formula, system, method, remark, isotropic ⁶⁹Ga hyperfine coupling [MHz], principal ⁶⁹Ga hyperfine value (smallest in size) [MHz], principal ⁶⁹Ga hyperfine value (middle in size) [MHz], principal ⁶⁹Ga hyperfine value (largest in size) [MHz]
Ga₂O₃ in the amorphous state, "Ga atom (neighbours O at 1.93, 1.97 and 1.98 Å; nearest metal Ga at 2.84 Å; 1.6 Å from the defect) with the most spin in its sphere at an O vacancy (charge +1; the missing O was bonded to 3 Ga; nearest metals Ga at 1.6 Å, Ga at 2.8 Å, Ga at 2.9 Å, Ga at 3.2 Å and Ga at 3.3 Å)", LAK on r2SCAN geometries, not checked against measurements; a learned potential made the glass; the isotropic part lacks core polarization; this form is never the stable one in HSE06, 5475, 5406, 5410, 5611
amorphous InGaZnO4 of low density (5.24 g/cm³), "Ga atom (neighbours O at 1.85, 1.86, 1.88 and 1.91 Å; nearest metal Ga at 3.00 Å; 4.52 Å from the defect) at an O vacancy (charge +1; the missing O was bonded to 2 Ga and 1 Zn; nearest metals Ga at 1.6 Å, Ga at 1.8 Å, Zn at 2.0 Å, Zn at 3.1 Å and Ga at 3.7 Å)", r²SCAN, not checked against measurements; a learned potential made the glass; this method's Ga and In couplings were 30 to 70% too small in two measured radicals; the isotropic part lacks core polarization; this form is never the stable one in HSE06, 53.9, 49.8, 50.4, 61.6